DFT results

Formula & Space group & Case & Method & Result \\
\hline
rhombohedral MoVC$_{2}$ & R3m, rhombohedral & - & r2SCAN & density of states within about 0.2 eV of the Fermi energy 0.665 states/eV per atom; average electron speed at the Fermi level 3.495 10⁵ m/s; Drude ħω_p (rms average over x, y and z) 4.646 eV; intraband plasma frequency ω$_{p}$ (E ∥ ab) 4.634 eV; c-axis Drude plasma frequency 4.670 eV; directionally averaged resistivity–mean free path product 8.902 10⁻¹⁶ Ω m² \\
delta-AuSn & - & +3% biaxial (11$\bar{2}$0) strain at constant perpendicular cell length & RPBE & density of states within about 0.2 eV of the Fermi energy 0.334 states/eV per atom; average electron speed at the Fermi level 11.32 10⁵ m/s \\
tetragonal CaPd$_{2}$P$_{2}$ & I4/mmm, tetragonal & at the lattice parameters of SrPd$_{2}$P$_{2}$ & LDA & density of states within about 0.2 eV of the Fermi energy 0.367 states/eV per atom \\
hexagonal close-packed Ti & - & +3% (0001) biaxial strain & revPBE & density of states within about 0.2 eV of the Fermi energy 1.087 states/eV per atom; average electron speed at the Fermi level 2.685 10⁵ m/s \\